Calculations on Ta at the [-111] Σ13 (431) symmetric tilt grain boundary in bcc Mo (A = 1.01 nm² per solute) with r²SCAN (remark: this method missed its lab check) yield a segregation energy from a substitutional site in bulk Mo (negative if bound) (most stable site) of -0.21 eV.